Calculated properties

According to transition-state theory on r2SCAN+rVV10 with PBEsol's prefactor, a single Nb adatom at an A step (with a square microfacet) of Pt(111) (remark: this method missed its lab check on barriers; the adatom is metastable, as it's lower once it enters or rearranges the surface; the slab's magnetism may be an artefact; only a scale, as the barrier is under 3 kT) has a rate constant k(250 °C) per path for terrace hops of 3e+11 s⁻¹ and a rate constant k(400 °C) per path for terrace hops of 5.4e+11 s⁻¹.
According to transition-state theory on RPBE, a single Co adatom at a close-packed step of fcc Co(100) (remark: the same calculation in r2SCAN+rVV10 missed its lab check on barriers) has a rate constant k(25 °C) per path for terrace hops of 7.3 s⁻¹, a rate constant k(100 °C) per path for terrace hops of 1600 s⁻¹, a rate constant k(250 °C) per path for terrace hops of 770000 s⁻¹ and a rate constant k(400 °C) per path for terrace hops of 2.3e+07 s⁻¹.
According to transition-state theory on RPBE with r2SCAN+rVV10's prefactor, a Mg monomer at a close-packed step on Ir(100) (remark: the same calculation in r2SCAN+rVV10 missed its lab check on barriers) has a rate constant k(25 °C) per path for terrace hops of 510 s⁻¹, a rate constant k(100 °C) per path for terrace hops of 52000 s⁻¹, a rate constant k(250 °C) per path for terrace hops of 1e+07 s⁻¹ and a rate constant k(400 °C) per path for terrace hops of 1.9e+08 s⁻¹.
According to transition-state theory on r2SCAN+rVV10, a single Hf adatom at a close-packed step of Cu(100) (remark: this method missed its lab check on barriers; the adatom is metastable, as it's lower once it enters or rearranges the surface) has a rate constant k(25 °C) per path for terrace hops of 160 s⁻¹, a rate constant k(100 °C) per path for terrace hops of 17000 s⁻¹, a rate constant k(250 °C) per path for terrace hops of 3.4e+06 s⁻¹ and a rate constant k(400 °C) per path for terrace hops of 6.4e+07 s⁻¹.
At the transition-state theory on r2SCAN+rVV10 with PBEsol's prefactor level, a single manganese adatom at an A-type step, with its square microfacet, on Rh(111) (remark: this method missed its lab check on barriers; the slab's magnetism may be an artefact) shows a rate constant k(25 °C) per path for terrace hops of 2.9e+10 s⁻¹ and a rate constant k(100 °C) per path for terrace hops of 7e+10 s⁻¹.